First-principles data

With DFT-r2SCAN, we obtain for neutral antisite In on the Mn sublattice (In$_{Mn}$) in cubic V$_{6}$MnIn (Pm$\bar{3}$, No. 200) (supercell size: 32 atoms) a near-Fermi-level density of states (DOS, window half-width ≈ 0.4 eV) of 0.986 states/eV per atom.
Calculations on a neutral W-on-Mo antisite (site 2 of 2) in NbWMo2Se8 (Cm) (24-atom cell) with optB88-vdW yield a near-Fermi-level density of states (DOS, window half-width ≈ 0.4 eV) of 0.338 states/eV per atom.
With r2SCAN+D3(BJ)-ATM, we obtain for a Bi substitutional on Zn (BiZn) in monoclinic ZnN$_{6}$ (C2, No. 5) (site fraction 1/6) an energy of substitution of 2.6 eV.
With r2SCAN+SOC, we obtain for the (001) facet of orthorhombic Mg$_{8}$PdAu$_{2}$ (Immm, No. 71) (18.7 Å slab) a near-Fermi-level density of states (DOS, window half-width ≈ 0.2 eV) of 0.380 states/eV per atom.